DFT results

compound	symmetry	system	functional	result
Zr3Ti3Te4	Amm2	under uniaxial strain of -1% in the [100] direction	rVV10	elastic strain energy 1.244 meV per atom; applied uniaxial stress (σ > 0 for tension) -1.558 GPa
CaSc2SnO6	R3	-	HSE06	theoretical band-gap energy 5.3 eV
Sr2Ir3Ge	R-3m	-	SevenNet-l3i5 (machine-learned potential)	lowest zone-center optical phonon frequency (negative if imaginary) 15.29 cm-1
CsNa2Bi	Pmmn	under 6 GPa	LDA	cell volume per atom 26 Å3/atom